{"compound": "InN", "space_group": "F4̄3m", "method": "HSE06 hybrid DFT", "computed direct gap Eg,dir [eV]": 0.369, "experimental value": "band gap 0.61 eV (zincblende, direct)"}
{"compound": "Sn3SiGe4", "space_group": "P3m1", "system": "neutral Ge vacancy (site 2 of 4), 32-atom cell, from the pure elements", "method": "PET-OMAD-S (machine-learned potential)", "defect formation enthalpy ΔHf [eV]": 1.8}
{"compound": "YCN", "space_group": "C2/m", "method": "SevenNet-l3i5 (machine-learned potential)", "mean atomic volume [A^3/atom]": 14}
{"compound": "AlWRu(112̄0)", "space_group": "P3m1", "system": "7.1-Å-thick slab", "method": "DFT (PBE)", "density of states N(E) averaged over approximately EF ± 0.2 eV [states/eV per atom]": 0.839}
{"compound": "Ta₂VC₃(101̄0)", "space_group": "P3̄m1", "system": "5.4-Å-thick slab", "method": "DFT (PBE)", "density of states N(E) averaged over approximately EF ± 0.2 eV [states/eV per atom]": 0.409}
{"compound": "HfGeO4", "space_group": "Cmmm", "method": "DFT (PBEsol)", "remark": "doubtful: it includes the strain energy of another functional's geometry", "formation energy from the elements [eV/atom]": -2.6}
{"compound": "orthorhombic ZnGeN₂(100)", "system": "10.8-Å-thick slab", "method": "HSE06@PBE", "computed VBM–CBM gap [eV]": 2.4, "experimental value": "bulk ZnGeN2 (orthorhombic, Pna21): band gap 3.3 eV"}
{"compound": "Zn₂GeP₂Cl₂", "space_group": "C2", "system": "2D sheet, 2L", "method": "PBE+D3(BJ)", "computed direct gap Eg,dir [eV]": 0.214}
{"compound": "ZrMoTeO8", "space_group": "P3m1", "system": "sheet, 2 layers", "method": "DFT (PBE)", "remark": "doubtful", "ionization potential (IP) [eV]": 9.1}
{"compound": "InAlN2", "system": "(11-20) film, about 8 Å thick (on the ordered crystal's own axes)", "method": "r2SCAN meta-GGA", "computed direct gap Eg,dir [eV]": 1.404}
{"compound": "Mn2FeGe", "space_group": "Ama2", "system": "(100) surface, 6.2 Å film", "method": "DFT (PBE)", "magnetic moment [μ_B/atom]": 1.5}
{"compound": "CoPdNi", "space_group": "I4mm", "method": "EAM (force field)", "mean atomic volume [A^3/atom]": 12}